[r2SCAN meta-GGA] orthorhombic Gd2TiO5, (210) face, 3 O termination above O: calculated gap at face = 3.76 eV